## Sr2EuTeO6 (space group P21/c)
r2SCAN results
magnetization: 0.55 T
DOS spin polarization at EF: 93 %